First-principles data

the reaction CCCH(O)O* → CCCHO* + O* on Ir(100); rev-vdW-DF2 (remark: not checked against measurements); surface reaction energy ΔE, each adsorbate in its own cell -0.79 eV